DFT results

TiGa3O6 (titanium gallium oxide) (#146); r2SCAN meta-GGA; theoretical bandgap 0.00 eV
Y2CuSe (Cmcm), (100) surface, 3.9 Å film; DFT (PBEsol); theoretical bandgap 0.00 eV